Calculated properties

Measurements on PbI2 (P-3m1) find a band gap of 2.32 eV (hexagonal, 298 K). According to r2SCAN+rVV10, 2H-PbI2 has a theoretical least direct gap of 2.58 eV.